First-principles data

- Σ73 (661)[1-10] symmetric tilt grain boundary in fcc Cu: r²SCAN (remark: may include another fault beside the boundary) smallest distance between two Cu atoms 2.37 Å
- monoclinic copper difluoride: rev-vdW-DF2 (remark: open d shells are described poorly without a U) d_min(Cu-Cu) 3.397 Å, d_min(Cu-F) 1.913 Å, d_min(F-F) 2.707 Å